Simulation summary

Ni2YbSi2 (space group No. 139), biaxially strained by -0.75% in the (100) plane; HSE06; theoretical band-gap energy: 0.0 eV
InGa3P2Sb2 (space group R3m); r2SCAN; lowest zone-center optical phonon frequency (negative if imaginary): 31.75 cm^-1
InAl2Nb6C3 (space group No. 8); PBEsol; V/N: 15 Å³/atom
Hf2CuAl (space group Amm2); r²SCAN+SOC; N(E) within ~0.2 eV of E_F: 0.895 states/eV per atom; average v_F: 3.130 10⁵ m/s
Al2SiS (space group No. 122), +1% [100] uniaxial strain; LDA; theoretical band-gap energy: 1.1 eV
Ta2Ba2O7 (space group No. 74), keeping the Ba2Bi2O7 lattice; HSE06; mean nearest-neighbour (NN) spacing: 2.124 Å; ⟨d_NN⟩ (Ta site, 6-fold coordination): 2.049 Å
CdBa2O3 (space group No. 164); PET-MAD-S 1.6 (machine-learned potential); compression modulus: 88 GPa
Pb3BaSe4 (space group No. 65); LDA; ΔH_f: -0.9 eV/atom
RhSbSe (space group No. 198); HISS; V/N: 20 Å³/atom
AlGaAsSb (space group No. 156); PBEsol; theoretical band-gap energy: 0.0 eV
rock-salt BaO (space group No. 225), biaxially strained by -1.2% in the (001) plane; DSH; theoretical band-gap energy: 4.6 eV; vs measured: unstrained BaO (Fm-3m): band gap = 4.2 eV (single crystal)
AgAu (space group No. 227); r2SCAN; D_calc: 14.56 g cm⁻³; mean nearest-neighbour (NN) spacing: 2.908 Å; a-axis lattice constant: 8.224 Å; ⟨d_NN⟩ (Au site, 12-fold coordination): 2.908 Å
β-GaSe, -1.5% [1-100] uniaxial strain; CAM-B3LYP; theoretical band-gap energy: 4.5 eV; vs measured: unstrained GaSe (hexagonal, P63/mmc): band gap = 2.09 eV
CsGaS2 (space group C2), on the lattice of CsGaSe2; BLYP; theoretical band-gap energy: 2.8 eV
Ga4Co3Fe (space group No. 123); LDA; largest single-site spin moment (m_max): 1.583 Bohr magnetons
ZrHf3S8 (space group No. 164); BEEF-vdW; theoretical smallest valence-to-conduction band gap at the same k-point: 1.325 eV